Simulation summary

1. ZnMn$_{2}$O$_{3}$ (P$\bar{4}$m2): HSE06 formation energy -1.8 eV per atom
2. Y$_{2}$Fe$_{6}$Be$_{11}$ (R$\bar{3}$m), spin-paired calculation: r²SCAN calculated band gap 0.0 eV
3. hcp Cd: r²SCAN magnetic moment 0.0 μB per atom
4. PtTl$_{2}$ (I4/mcm): r²SCAN volume 24 Å³ per atom
5. NaCl-type TlI: HSEsol calculated band gap 2.4 eV; vs expt.: TlI (Cmcm): band gap = 2.8 eV
6. Nd5AgSe8 (I-4): HSE06 (remark: 4f levels left out) calculated least direct gap 2.26 eV
7. CeAl$_{2}$ (Fd$\bar{3}$m): PBE bulk modulus 72 GPa; vs expt.: bulk modulus = 62 GPa (C15 Laves, powder, 298 K, Murnaghan fit below 15 GPa, helium medium, high-pressure XRD)
8. TlBaBiSnTe$_{5}$ (Cmc2$_{1}$): r2SCAN+rVV10 calculated band gap 0.1 eV
9. KGaF$_{3}$ (R$\bar{3}$m): r2SCAN+rVV10 formation energy -2.7 eV per atom
10. Cu4NiO5 (C2): r²SCAN formation energy -0.8 eV per atom
11. Au2IBr (C2/m): r2SCAN+rVV10 magnetic moment 0.0 μB per atom
12. CuF$_{2}$ (Pca2$_{1}$): r2SCAN+rVV10 magnetic moment 0.0 μB per atom